DFT results

the (110) tetragonal AgGaS2 surface (S-terminated, with AgGa beneath, from the bulk band edges) was studied in HSE06, where its ionization potential equals 6.53 eV.